{"compound": "NH₂/NH₃-terminated GaN(0001) (3:1, one ligand on every top Ga) after HCl adsorption at 3.8 nm⁻²", "system": "1.05 nm^2 surface supercell", "method": "r2SCAN+rVV10", "remark": "a rebuilt layer, which a real surface needn't reach; the polar slab has an unscreened field", "mean QTAIM (Bader) atomic charge in the starting surface, surface Ga subsequently bonded to 1 added Cl [e]": 1.68, "mean atoms-in-molecules (AIM) Bader charge after the modification for surface Ga having 1 added Cl in its coordination shell [e]": 1.67, "mean d(Ga–N) of intact back bonds, pre-modification, surface Ga receiving 1 added Cl [Å]": 1.925, "mean bond distance from surface Ga carrying 1 added Cl to its back-bonded N neighbors, intact bonds, after modification [Å]": 1.923}
{"compound": "H-capped Ge(111) (H:Ge = 1:1 in the top layer) carrying 21.7 adsorbed O per nm²", "system": "1.25 nm^2 surface supercell", "method": "r2SCAN+rVV10", "remark": "a rebuilt layer, which a real surface needn't reach", "mean QTAIM (Bader) atomic charge in the starting surface, surface Ge subsequently bonded to 3 added O [e]": 0.12, "mean atoms-in-molecules (AIM) Bader charge after the modification for surface Ge having 3 added O in its coordination shell [e]": 1.85, "d_bb(Ge–Ge), mean over intact back bonds, before modification, surface Ge bonded to 3 added O [Å]": 2.439, "⟨d(Ge–Ge)⟩ of the intact back bonds after modification for surface Ge bonded to 3 of the added O atoms [Å]": 2.418}
{"compound": "hydroxylated, reconstructed SrO-terminated (001) surface of tetragonal SrTiO₃, with OH bridging two Sr and lattice OH, after adsorbing 6.6 HF per nm²", "system": "1.21 nm^2 surface supercell", "method": "r2SCAN+rVV10", "remark": "a rebuilt layer, which a real surface needn't reach", "mean Bader charge of lifted surface O bonded to 1 H from the added atoms, before modification [e]": -1.41, "mean net Bader charge after modification, lifted surface O atoms bonded to 1 added H atoms [e]": -1.26, "average pre-modification O–Sr bond distance over the unbroken backbonds of lifted surface O coordinated to 1 added H [Å]": 2.533, "average length of the intact O–Sr back bonds after surface modification (lifted surface O bonded to 1 added H) [Å]": 2.892}
{"compound": "niobium (110) surface, bare before adsorption, with 13.0 × 10¹⁴ S atoms/cm² adsorbed", "system": "0.92 nm^2 surface supercell", "method": "r2SCAN+rVV10", "remark": "a rebuilt layer, which a real surface needn't reach", "mean QTAIM (Bader) atomic charge in the starting surface, surface Nb subsequently bonded to 1 added S [e]": -0.01, "mean atoms-in-molecules (AIM) Bader charge after the modification for surface Nb having 1 added S in its coordination shell [e]": 0.19, "d_bb(Nb–Nb), mean over intact back bonds, before modification, surface Nb bonded to 1 added S [Å]": 2.847, "⟨d(Nb–Nb)⟩ of the intact back bonds after modification for surface Nb bonded to 1 of the added S atoms [Å]": 2.934}
{"compound": "hexagonal 4H-SiC(112̄0), initially bare, with Cl adsorbed at 11.2 per nm²", "system": "1.07 nm^2 surface supercell", "method": "r2SCAN+rVV10", "remark": "a rebuilt layer, which a real surface needn't reach", "mean QTAIM (Bader) atomic charge in the starting surface, surface Si subsequently bonded to 1 added Cl [e]": 2.81, "mean atoms-in-molecules (AIM) Bader charge after the modification for surface Si having 1 added Cl in its coordination shell [e]": 2.81, "mean d(Si–C) of intact back bonds, pre-modification, surface Si receiving 1 added Cl [Å]": 1.830, "mean bond distance from surface Si carrying 1 added Cl to its back-bonded C neighbors, intact bonds, after modification [Å]": 1.850}
{"compound": "reorganized amorphous Ta₂O₅ surface with OH termination after HCl adsorption to a coverage of 6.3 nm⁻²", "system": "1.27 nm^2 surface supercell", "method": "r2SCAN+rVV10", "remark": "a rebuilt layer, which a real surface needn't reach; one patch of a glass that a learned potential made; the starting surface has a lower form", "mean QTAIM (Bader) atomic charge in the starting surface, surface Ta subsequently bonded to 1 added Cl [e]": 3.02, "mean atoms-in-molecules (AIM) Bader charge after the modification for surface Ta having 1 added Cl in its coordination shell [e]": 3.00, "mean d(Ta–O) of intact back bonds, pre-modification, surface Ta receiving 1 added Cl [Å]": 1.944, "mean bond distance from surface Ta carrying 1 added Cl to its back-bonded O neighbors, intact bonds, after modification [Å]": 1.965}
{"compound": "originally adsorbate-free NiSi(010) (space group setting Pnma, shortest cell edge b) after an uptake of 7.1 O atoms/nm²", "system": "1.13 nm^2 surface supercell", "method": "r2SCAN+rVV10", "remark": "a rebuilt layer, which a real surface needn't reach; the starting surface has a lower form", "mean Bader charge of lifted surface Si bonded to 3 O from the added atoms, before modification [e]": 0.47, "mean net Bader charge after modification, lifted surface Si atoms bonded to 3 added O atoms [e]": 2.72, "average pre-modification Si–Ni bond distance over the unbroken backbonds of lifted surface Si coordinated to 3 added O [Å]": 2.246, "average length of the intact Si–Ni back bonds after surface modification (lifted surface Si bonded to 3 added O) [Å]": 2.307}
{"compound": "Si₀.₅Ge₀.₅(100)-(2×1), with one H on each dimer atom, after adsorbing 4.9 HCl per nm²", "system": "1.23 nm^2 surface supercell", "method": "r2SCAN+rVV10", "remark": "a rebuilt layer, which a real surface needn't reach; one random arrangement of the alloy", "mean QTAIM (Bader) atomic charge in the starting surface, surface Ge subsequently bonded to 1 added H [e]": 0.10, "mean atoms-in-molecules (AIM) Bader charge after the modification for surface Ge having 1 added H in its coordination shell [e]": 0.70}
{"compound": "rhodium (100) surface, bare before adsorption, with 3.5 × 10¹⁴ I atoms/cm² adsorbed", "system": "1.15 nm^2 surface supercell", "method": "r2SCAN+rVV10", "remark": "its electronic state is in doubt; r2SCAN+rVV10's magnetism here may be an artefact", "mean QTAIM (Bader) atomic charge in the starting surface, surface Rh subsequently bonded to 1 added I [e]": -0.04, "mean atoms-in-molecules (AIM) Bader charge after the modification for surface Rh having 1 added I in its coordination shell [e]": -0.01, "d_bb(Rh–Rh), mean over intact back bonds, before modification, surface Rh bonded to 1 added I [Å]": 2.650, "⟨d(Rh–Rh)⟩ of the intact back bonds after modification for surface Rh bonded to 1 of the added I atoms [Å]": 2.659}
{"compound": "fluorinated anatase TiO2(101), with 5.2 terminal F and 5.2 bridging F per nm², after adsorbing 3.4 HF per nm²", "system": "1.16 nm^2 surface supercell", "method": "r2SCAN+rVV10", "remark": "a rebuilt layer, which a real surface needn't reach", "mean Bader charge of lifted surface Ti bonded to 3 F from the added atoms, before modification [e]": 2.42, "mean net Bader charge after modification, lifted surface Ti atoms bonded to 3 added F atoms [e]": 2.48, "mean length of the intact back bonds to F, O before the modification (lifted surface Ti bonded to 3 F of the added atoms) [Å]": 1.979, "mean length of the intact back bonds to F, O after the modification (lifted surface Ti bonded to 3 F of the added atoms) [Å]": 2.138}
{"compound": "OH/H₂O-terminated AlN(0001) (3:1, one ligand on every top Al) after HF adsorption at 4.0 nm⁻²", "system": "1.00 nm^2 surface supercell", "method": "r2SCAN+rVV10", "remark": "a rebuilt layer, which a real surface needn't reach; the polar slab has an unscreened field; the starting surface has a lower form", "mean Bader charge of lifted surface O bonded to 1 H from the added atoms, before modification [e]": -1.43, "mean net Bader charge after modification, lifted surface O atoms bonded to 1 added H atoms [e]": -1.21}
{"compound": "palladium (111) surface, bare before adsorption, with 15.3 × 10¹⁴ Br atoms/cm² adsorbed", "system": "0.79 nm^2 surface supercell", "method": "r2SCAN+rVV10", "remark": "a rebuilt layer, which a real surface needn't reach; its electronic state is in doubt; r2SCAN+rVV10's magnetism here may be an artefact", "mean Bader charge of lifted surface Pd bonded to 4 Br from the added atoms, before modification [e]": -0.04, "mean net Bader charge after modification, lifted surface Pd atoms bonded to 4 added Br atoms [e]": 0.45, "mean Pd–Pd back-bond length before modification (intact bonds, lifted surface Pd bonded to 4 added Br) [Å]": 2.751, "post-modification mean bond distance of intact back bonds to Pd for lifted surface Pd coordinated by 4 added Br [Å]": 3.349}
{"compound": "S adsorbed on clean ZrN(100), coverage 19.1 nm⁻²", "system": "0.84 nm^2 surface supercell", "method": "r2SCAN+rVV10", "remark": "a rebuilt layer, which a real surface needn't reach; the slab may be too thin", "mean QTAIM (Bader) atomic charge in the starting surface, surface Zr subsequently bonded to 1 added S [e]": 1.91, "mean atoms-in-molecules (AIM) Bader charge after the modification for surface Zr having 1 added S in its coordination shell [e]": 2.33, "mean d(Zr–N) of intact back bonds, pre-modification, surface Zr receiving 1 added S [Å]": 2.298, "mean bond distance from surface Zr carrying 1 added S to its back-bonded N neighbors, intact bonds, after modification [Å]": 2.235}
{"compound": "β-phase Si₃N₄(101̄0) with 4.5 NH₂ and 4.5 NH per nm² and 4.5 HCl per nm² adsorbed on it", "system": "1.32 nm^2 surface supercell", "method": "r2SCAN+rVV10", "mean QTAIM (Bader) atomic charge in the starting surface, surface Si subsequently bonded to 1 added Cl [e]": 3.21, "mean atoms-in-molecules (AIM) Bader charge after the modification for surface Si having 1 added Cl in its coordination shell [e]": 3.17, "mean d(Si–N) of intact back bonds, pre-modification, surface Si receiving 1 added Cl [Å]": 1.733, "mean bond distance from surface Si carrying 1 added Cl to its back-bonded N neighbors, intact bonds, after modification [Å]": 1.713}
{"compound": "H adsorbed on clean GaAs(110), coverage 11.8 nm⁻²", "system": "1.35 nm^2 surface supercell", "method": "r2SCAN+rVV10", "remark": "a rebuilt layer, which a real surface needn't reach", "mean QTAIM (Bader) atomic charge in the starting surface, surface As subsequently bonded to 1 added H [e]": -0.66, "mean atoms-in-molecules (AIM) Bader charge after the modification for surface As having 1 added H in its coordination shell [e]": -0.32, "mean d(As–Ga) of intact back bonds, pre-modification, surface As receiving 1 added H [Å]": 2.440, "mean bond distance from surface As carrying 1 added H to its back-bonded Ga neighbors, intact bonds, after modification [Å]": 2.462}
{"compound": "molybdenum (211) surface, bare before adsorption, with 4.1 × 10¹⁴ S atoms/cm² adsorbed", "system": "0.97 nm^2 surface supercell", "method": "r2SCAN+rVV10", "remark": "r2SCAN+rVV10's magnetism here may be an artefact", "mean QTAIM (Bader) atomic charge in the starting surface, surface Mo subsequently bonded to 1 added S [e]": 0.05, "mean atoms-in-molecules (AIM) Bader charge after the modification for surface Mo having 1 added S in its coordination shell [e]": 0.21, "d_bb(Mo–Mo), mean over intact back bonds, before modification, surface Mo bonded to 1 added S [Å]": 2.704, "⟨d(Mo–Mo)⟩ of the intact back bonds after modification for surface Mo bonded to 1 of the added S atoms [Å]": 2.712}